Calculated properties

rutile GeO2 (space group P42/mnm), N on O's site next to a vacancy of O, charge +1, nearly C2v symmetry / HSE06 at r²SCAN's lattice / average N–Ge bond length over 2 bonds to the defect N: 1.788 Å